Formula, Space group, System, Method, Remark, Result
gaseous InHMeCl, -, name: chlorohydrido(methyl)indium, r2SCAN-D4//ωB97X-D3(BJ), not checked against measurements, ionization energy without geometry relaxation 9.74 eV; AIE 9.08 eV; EA_vert 0.29 eV; AEA 1.03 eV; vertical electron detachment energy of the anion 1.88 eV
the reaction Al(CH3)2* → Al(CH3)* + CH3* on Al/Rh-terminated RhAl(110), -, -, optB88-vdW//rev-vdW-DF2, this method puts whole depositions too far uphill, "reaction energy relative to isolated adsorbed species, without coadsorbate interactions -0.25 eV"
PtAl, #198, N interstitial defect (N_i), RPBE, not checked against measurements, "formation energy relative to the most stable N site in the extreme Pt-rich limit, where a native defect has zero formation energy 0.00 eV; formation energy relative to the most stable N site in the extreme Al-rich limit, where a native defect has zero formation energy 1.01 eV; formation energy above that of the most favorable N site, for chemical potentials at the middle of their allowed range 0.12 eV"
Pd2B, Pnnm, -, r2SCAN meta-GGA, not checked against measurements, electron-phonon coupling parameter 0.328; transport electron-phonon coupling constant λ_tr along a 0.337; b-axis transport EPC constant 0.356; transport electron-phonon coupling strength λ_tr for current along c 0.374; logarithmic average phonon frequency ω_log 13.9 meV
gaseous SiH(NH2)2, -, name: diamidohydridosilicon, ωB97M-V without VV10//ωB97X-D3(BJ), not checked against measurements, isotropic static electronic polarizability 7.81 Å³
bare NiAl(110), -, "surface Al atom (bonded to 6 Ni and 4 Al, and to C of the adsorbate; level with the adsorbate-free surface's top heavy atom) beside reacted ZnMe2 (split into CH3Zn (on Al and Ni) and CH3 (on Al and Ni)), coverage 1.08 per nm²", r2SCAN ΔSCF on r2SCAN+rVV10 geometries, "its lab check passed, but had no case like this; other products may be lower", Al 2p3/2 CLS relative to the substrate component 0.29 eV; initial-state component of the Al 2p3/2 binding energy shift with respect to the substrate line 0.32 eV; final-state relaxation term in BE(Al 2p3/2) − BE(substrate Al 2p3/2) -0.03 eV
splitting of AsO(g) into atomic arsenic and atomic oxygen, -, -, CCSD(T)//ωB97X-D3(BJ), not checked against measurements, bond dissociation energy D_0 4.83 eV
silicon (100)-(2×1) with a single chlorine on each dimer atom, -, "etch step (*Si)SiCl3 → *SiCl + SiCl2(g) (SiCl2 leaving; once the site has reacted with 2 Cl2), 1.18 nm² cell", RPBE//r2SCAN+rVV10, not checked against measurements; includes the strain of a crowded layer, "energy of reaction to the adsorbed products, desorption energy not included -0.02 eV"
"alpha-cristobalite SiO2 (101) surface, single silanol coverage 4.9 /nm²", -, "reaction O-Hf(NEtMe)3* + MeOH → O-Hf(NEtMe)2(OMe)* + HNEtMe (co-reactant's ligand exchange; following O-H* + Hf(NEtMe)4 → O-Hf(NEtMe)3* + HNEtMe; the grafted Hf is bonded to one O and one OH of the surface), 1.63 nm² cell", transition-state theory on HSE06-D3(BJ)//r2SCAN+rVV10, r2SCAN+rVV10 missed its lab check on barriers; a barrierless path may exist; the products lie above the transition state, "base-10 logarithm of the rate constant (s⁻¹) at 100 °C, with the adsorbed state as the initial state 10.5; base-10 logarithm of the rate constant (s⁻¹) at 200 °C, with the adsorbed state as the initial state 11.0; base-10 logarithm of the rate constant (s⁻¹) at 300 °C, with the adsorbed state as the initial state 11.3; base-10 logarithm of the rate constant (s⁻¹) at 400 °C, with the adsorbed state as the initial state 11.6"
zinc-blende AlP, F-43m, "O on P's site, charge -1, O relaxed off the site, no free-carrier scattering, 1e20 defects/cm³", HSE06 (partly with r2SCAN force constants) + T-matrix and Boltzmann transport, the same calculation in r2SCAN missed its lab check on dopants that give free carriers; the defect's scattering is probably a little low, average inverse relaxation time for phonon-defect scattering at 1 THz 0.25 ns⁻¹; average inverse relaxation time for phonon-defect scattering at 1.5 THz 1.4 ns⁻¹; average inverse relaxation time for phonon-defect scattering at 2 THz 5.6 ns⁻¹; average inverse relaxation time for phonon-defect scattering at 3 THz 60 ns⁻¹; average inverse relaxation time for phonon-defect scattering at 4 THz 99 ns⁻¹; average inverse relaxation time for phonon-defect scattering at 6 THz 130 ns⁻¹
C-doped Σ7 (0001) twist grain boundary of hcp Ru, -, "interstitial, 2.26 solute atoms per nm²", LAK + Landauer transport, the same calculation in r2SCAN missed its lab check on pure metals' clean boundaries; the solute changed the boundary's structure; may not be converged, change in specific resistance relative to the clean grain boundary -0.046 fΩ m²; resistance–area product (RA) 0.588 fΩ m²; R̄ 49.9 %; Landauer conductance divided by cross-sectional area 0.8490 ×10¹⁵ S/m²
amorphous InGaO_x (In/Ga = 3/1), -, "In atom (bonded to 5 O; 3.57 Å from the defect) at an O vacancy holding one H (charge +1; as H on metal; the missing O was bonded to 3 In; nearest metals In at 2.0 Å, In at 2.1 Å, In at 2.2 Å, In at 3.7 Å and In at 3.7 Å)", r2SCAN meta-GGA, "such values missed their lab check, which had only other elements; a learned potential made the glass", quadrupole coupling constant C_Q of ¹¹⁵In -267 MHz; asymmetry parameter η of the electric field gradient tensor 0.15
clean (110) facet of Mo, -, "reaction Ru(chd)(CO)3 → Ru(CO)3* + chd* (Ru(chd)(CO)3 = tricarbonyl(1,3-cyclohexadiene)ruthenium), 1.12 nm² cell", rev-vdW-DF2//r2SCAN+rVV10, "r2SCAN+rVV10 missed its lab check on barriers; from a constrained structure, not a true saddle", transition-state energy relative to the adsorbed state 0.93 eV; transition-state energy relative to the separated reactants -4.16 eV
gas-phase reaction CFClBrI⁻ → CFClI⁻ + Br, -, -, ωB97M-V//ωB97X-D3(BJ), not checked against measurements, dissociation energy at 0 K 1.76 eV
W on S's site in free-standing monolayer 2H-MoS2, -, -, r2SCAN+rVV10, -, favored charge state with the Fermi energy at the gap centre 0.00 e
the gas-phase dissociative ionization e⁻ + GeCl3(NSi2H6) → GeCl2(NSi2H6)⁺ + Cl + 2 e⁻, -, -, B2GP-PLYP-D3(BJ)//ωB97X-D3(BJ), not checked against measurements, thermodynamic threshold (T = 0 K) 11.35 eV
bare Cu(111), -, "bis(cyclopentadienyl)cobalt adsorbed on a full inhibitor layer of aniline (bound by aniline → C6H6N* + ½ H2; 5.4 per nm²), less one molecule per cell,, 1.48 nm² cell", transition-state theory on r2SCAN+rVV10, not checked against measurements; with estimated vibrations, Arrhenius E_a for molecular desorption at 250 °C 0.64 eV; log10(ν_des / s⁻¹) for desorption of the intact molecule at 250 °C 16.5; log10 of the molecular desorption rate constant in s⁻¹ at 150 °C 8.9; log10 of the molecular desorption rate constant in s⁻¹ at 250 °C 10.3; log10 of the molecular desorption rate constant in s⁻¹ at 350 °C 11.3
rutile-structured TiO2 with 1 calcium substituted for titanium and 2 interstitially incorporated hydrogen per 8 formula units, -, "lowest arrangement found, stress-free, space group Cm, the ideal rutile cell's axes a ≤ b, single domain at 0 K and fixed strain", DFT-LDA, the same calculation in r2SCAN+rVV10 missed its lab check; undoped rutile TiO2 comes out much too soft, average static dielectric constant 57.0; static dielectric constant along a 52.9; static dielectric constant along b 69.9; static ε_r along c 48.2
gaseous ZnMe2(PMe3)⁺, -, "doublet, cation of: dimethyl(trimethylphosphine)zinc", ωB97X-D3(BJ), -, "Hirshfeld partial charge on zinc 0.46 e; least positive Hirshfeld charge on one methyl ligand -0.14 e; maximum Hirshfeld charge on a single methyl ligand 0.14 e; Hirshfeld charge on the trimethylphosphine ligand 0.53 e; Hirshfeld ρ_s(Zn) 0.12; min. Hirshfeld spin pop., single CH3 ligand 0.09"
TaAl3, #139, "D022 structure, in tension along [001], other stresses relaxed", r2SCAN meta-GGA, past the first instability in r2SCAN, lateral strain ε_lat normal to the plane containing the load axis and [100] at 17.5% longitudinal tensile strain -1.5 %; lateral strain ε_lat normal to the plane containing the load axis and [100] at 20% longitudinal tensile strain -1.6 %; lateral strain ε_lat normal to the plane containing the load axis and [100] at 22.5% longitudinal tensile strain -1.7 %; lateral strain ε_lat normal to the plane containing the load axis and [100] at 25% longitudinal tensile strain -1.8 %; lateral strain ε_lat normal to the plane containing the load axis and [100] at 27.5% longitudinal tensile strain -1.9 %; lateral strain ε_lat normal to the plane containing the load axis and [100] at 30% longitudinal tensile strain -2.0 %
gas-phase reaction BF3(thf) → BF3 + THF, -, thf: tetrahydrofuran, ωB97M-V//PBE0-D3(BJ), this method missed its lab check, ΔH_diss(298 K) of the bond 72.4 kJ/mol; ΔG_r at 298 K and 1 bar 24 kJ/mol; ΔG_r at 500 K and 1 bar -10 kJ/mol; ΔG_r at 700 K and 1 bar -42 kJ/mol
H-covered 3C-SiC(001)-2×1, -, "band of the bend of SiH bonded to two C and Si (the higher in wavenumber of 2 such; 3 modes per cell) at the reacting site before the step CH3(g) + H* → CH4(g) (at a surface Si atom), 1.5 nm² cell", DFT (PBEsol), "not checked against measurements; less sure, as it couples to atoms that were held", IR band intensity per simulation cell (electric field along the surface normal) 0.2 km/mol
gaseous TiCp2, -, name: bis(cyclopentadienyl)titanium, ωB97X-D3(BJ), -, center-to-ligand d_min(Ti–C) 2.330 Å; longest center-to-ligand Ti–C distance 2.391 Å; centroid–Ti–centroid angle of the Cp rings 180 °
pseudomorphic Ta/Ir(110), -, 3 monolayers, r2SCAN+rVV10, -, "Φ 4.09 eV; nearest-neighbor distance from the first layer to substrate Ir 2.72 Å; mean Bader charge per first-layer atom 0.91 e; abs(μ_spin) per atom (Hirshfeld, top layer) 0.41 Bohr magnetons; surface d-band center vs. E_F, top layer 0.96 eV"
NH2/NH-terminated amorphous Si3N4 after structural rearrangement, -, "one impact of a neutral 15 eV Ar atom, incident along the normal, aimed at a point 0.1 Å from the middle of the widest gap between the top atoms, on a line that passes 1.87 Å from H 2.1 Å below the top and 0.54 Å from N 3.1 Å below the top, slab at 0 K, at the moment of the greatest force on the projectile", r2SCAN meta-GGA, "not checked against measurements; one trajectory, not a mean; a learned potential made the glass", "E_pot − E_pot(slab at rest, projectile at ∞) 6.13 eV"
the reaction CH3CH2C* → CH3CHC* + H* on Si-terminated IrSi(011) (axes b < a < c), -, -, harmonic transition-state theory on rev-vdW-DF2, this method missed its lab check on barriers, "200 °C forward rate constant, log10(k/s⁻¹) 4.1; 300 °C forward rate constant, log10(k/s⁻¹) 5.7; 400 °C forward rate constant, log10(k/s⁻¹) 6.7; log10(k_rev/s⁻¹) at 300 °C, per site at unit coverages 4.1"
amorphous-like RuO2 layer on Ru(0001) with 3.8 surface OH per nm² (modelling Ru's native oxide), -, "reaction OH* + H2 → H* + H2O, 1.57 nm² cell, gas at 10 Pa", transition-state theory on r2SCAN+rVV10, this method missed its lab check on barriers; one patch of a glass that a learned potential made, "common logarithm of the net per-site reaction rate in s⁻¹ at 150 °C, competition from other reactions ignored -1.8; common logarithm of the net per-site reaction rate in s⁻¹ at 250 °C, competition from other reactions ignored -1.0; common logarithm of the net per-site reaction rate in s⁻¹ at 350 °C, competition from other reactions ignored -0.5; common logarithm of the net per-site reaction rate in s⁻¹ at 450 °C, competition from other reactions ignored -0.1"
polar orthorhombic Pca2₁ HfO2 with Y on an Hf site paired with a vacant O site at the 180° domain wall on (110), -, "with the tetragonal pattern reversed and the polar layers in register, charge +1, defect at (0, 0, 0) and (0.25, -0.25, 0.25) of the non-polar parent's cell, 3-fold O site, one defect per 73 Å² of wall", HSE06 on r2SCAN+rVV10 geometries, "not checked against measurements; uncorrected for its images' field, which can attract the wall", energy of attraction between the defect and the domain wall (negative if they repel) 1.170 eV; magnitude of the energy change of the defect from one domain to the other 0.001 eV
gas-phase reaction Hf(NMe2)3(NEtMe) → Hf(NMe2)2(NEtMe) + NMe2, -, -, a collision-limit estimate on r2SCAN-D4//PBE0-D3(BJ), not checked against measurements, upper bound on log10(k∞/s⁻¹) at 200 °C -20.1; upper bound on log10(k∞/s⁻¹) at 300 °C -13.1; upper bound on log10(k∞/s⁻¹) at 400 °C -8.2
N_O at the 180° domain wall on (010) in polar orthorhombic HfO2 (space group Pca2_1), -, "with the tetragonal pattern kept and the polar layers in register, at -1% biaxial strain across the polar axis, charge -1, defect at (0.25, 0.75, 0.25) of the non-polar parent's cell, 3-fold O site, one defect per 53 Å² of wall", PBEsol on r2SCAN+rVV10 geometries, "not checked against measurements; uncorrected for its images' field, which can attract the wall", magnitude of the energy change of the defect from one domain to the other 0.001 eV
Al(CH3)(ads) → Al(ads) + CH3(ads) on Rh(111), -, -, rev-vdW-DF2, this method puts whole depositions too far uphill, "reaction energy relative to isolated adsorbed species, without coadsorbate interactions 0.56 eV"
bare α-Al2O3 (0001) substrate, -, "C atom (in CH3; bonded to 3 H, and to Al of the surface) of reacted AlHMe2 (split into CH3Al (on O), H (on Al) and CH3 (on Al)), coverage 0.73 per nm²", r2SCAN on r2SCAN+rVV10 geometries, other products may be lower, "Bader atomic charge q(C) in the electronic ground state -0.69 e; Bader atomic charge q(C) in the core-hole final state, hole charge counted -1.35 e; extra electrons in the adsorbate's Bader volumes with the core hole relative to the ground state (overestimate of charge transfer) 0.16"